Ba4 Ge2 O1 (space group P2₁/m), Sn_Ge (site 1 of 2), 1 out of 8
functional: DFT (PBEsol)
substitutional energy: -0.26 eV

Al1 C1 N1 Si1 (space group P3m1), Sn_Si, 1 out of 18
functional: r2SCAN+D3(BJ)-ATM
remark: doubtful: it includes the strain energy of another functional's geometry
substitutional energy: 3.33 eV

Al8 Ni1 Zr2 (space group P4/mmm), Co_Ni, 1 out of 4
functional: DFT-LDA
remark: doubtful: it includes the strain energy of another functional's geometry
substitutional energy: -0.23 eV

Bi2 Cs1 Mg2 Rb1 (space group P4mm), Li_Mg, 1 out of 8
functional: PET-OMAD-S+D3(BJ) (machine-learned potential)
substitutional energy: 0.17 eV

ScPdAg (space group I4mm), Co substituting for Pd, 1 in 9
functional: BEEF-vdW
remark: doubtful: it includes the strain energy of another functional's geometry
substitutional energy: 1.67 eV

Al3 Ga1 Sc12 (space group P4/mmm), Mn_Sc (site 3 of 5), 1 out of 24
functional: PET-OMat-S (machine-learned potential)
substitutional energy: 0.52 eV

SnGe6Se3Te4 (space group Cm), Cu substituting for Sn, 1 in 4
functional: DFT-LDA
remark: doubtful: it includes the strain energy of another functional's geometry
substitutional energy: 0.98 eV

Ni5 Si3 (space group P6₃/mcm), Fe_Ni (8-fold site), 1 out of 20
functional: MACE-MPA-0 (machine-learned potential)
substitutional energy: 0.21 eV

Mo2 Ru1 Se4 (space group P1̄), S_Se (site 4 of 4), 1 out of 16
functional: HSE06 hybrid DFT
substitutional energy: -0.24 eV

Ga1 Ir2 Ni1 Zn2 Zr3 (space group Cm), Sc_Zr (site 1 of 2), 1 out of 9
functional: r2SCAN meta-GGA
substitutional energy: -0.01 eV

Ga1 In1 Te2, Pb_In in a sheet, 1 out of 9
functional: PET-OMat-S (machine-learned potential)
substitutional energy: 0.81 eV

Al1 In1 N3 Sc1 (space group P2/m), Si_Al, 1 out of 4
functional: PET-OMat-S+D3(BJ) (machine-learned potential)
substitutional energy: 1.46 eV

Chevrel-phase Mo₃Te₄, I_Te (3-fold site), 1 out of 16
functional: WC
remark: doubtful: it includes the strain energy of another functional's geometry
substitutional energy: -0.47 eV

Hf1 Si4 Ti1 W2 (space group Pm), Ga_Si (site 1 of 4), 1 out of 16
functional: MACE-MPA-0 (machine-learned potential)
remark: doubtful: it relaxed to a cell whose proportions differ from the given one's by over 8%
substitutional energy: -0.01 eV

Ba1 Cu1 P3 Si2 (space group P2₁/m), La_Ba, 1 out of 6
functional: r2SCAN meta-GGA
substitutional energy: 0.92 eV

Rh1 Ta2 Ti8 (space group P1̄), Mn_Ti (next to 1 Rh, 1 Ta and 9 Ti), 1 out of 24
functional: DFT (PBEsol)
substitutional energy: -0.20 eV

In3 Te4 (space group P4̄3m), Pb_In, 1 out of 12
functional: HSE06 hybrid DFT
substitutional energy: -0.24 eV

Ge2 Hf6 Pt1 (space group P31m), Ag_Pt, 1 out of 6
functional: HSE06 hybrid DFT
remark: doubtful: it includes the strain energy of another functional's geometry
substitutional energy: 3.06 eV

MgZnSeTe (space group R3m), As substituting for Se, 1 in 7
functional: WC
remark: doubtful: it includes the strain energy of another functional's geometry
substitutional energy: 2.62 eV

Nb5 Si3 (space group Fmmm), Bi_Nb (4-fold site), 1 out of 20
functional: MACE-MPA-0 (machine-learned potential)
substitutional energy: 4.26 eV

Ta4CuTe4Se4 (space group I-4m2), Ru substituting for Ta, 1 in 8
functional: MACE-MPA-0 (machine-learned potential)
substitutional energy: 0.59 eV

Ga4 V2 Zr1 (space group I4/mmm), Ta_Zr, 1 out of 4
functional: r2SCAN+SOC
remark: doubtful: it includes the strain energy of another functional's geometry
substitutional energy: 1.60 eV

TaSn3S8 (space group P-3m1), As substituting for S (site 4 of 4), 1 in 24
functional: optB88-vdW
remark: doubtful: it includes the strain energy of another functional's geometry
substitutional energy: 1.98 eV

zincblende SiGe, Ni_Si, 1 out of 27
functional: r2SCAN+rVV10
remark: doubtful
substitutional energy: 1.07 eV

Y2Pt4ZnGa3 (space group C222), In substituting for Ga (8-fold site), 1 in 9
functional: AM05
remark: doubtful: it includes the strain energy of another functional's geometry
substitutional energy: 0.46 eV

Ge1 Si2 (space group P3̄m1), P_Ge (next to 4 Ge), 1 out of 16
functional: PET-MAD-S 1.6 (machine-learned potential)
substitutional energy: 0.25 eV

Cu4 Nb1 Rh1 (space group F4̄3m), Mo_Nb, 1 out of 4
functional: r2SCAN meta-GGA
substitutional energy: 1.49 eV

Cd1 P1 Sb1 (space group C2), Bi_Sb, 1 out of 8
functional: r2SCAN meta-GGA
substitutional energy: 0.25 eV

As4 Mo1 P4 Ta3 (space group Cm), Pb_Ta (next to 5 As, 3 P and 3 Ta), 1 out of 9
functional: PET-OMat-S (machine-learned potential)
substitutional energy: 3.73 eV

Ga1 In1 N4 Sc2 (space group Pmmm), C_N (next to 2 Ga and 4 Sc), 1 out of 16
functional: HSE06 hybrid DFT
remark: doubtful: it includes the strain energy of another functional's geometry
substitutional energy: 4.45 eV

Au2 Mg2 Y1 (space group I4/mmm), Ag_Au, 1 out of 10
functional: r2SCAN+SOC
remark: doubtful: it includes the strain energy of another functional's geometry
substitutional energy: 1.20 eV

H5 K3 Pd1 (space group P4/mbm), Ag_K (10-fold site), 1 out of 12
functional: r2SCAN meta-GGA
substitutional energy: 1.37 eV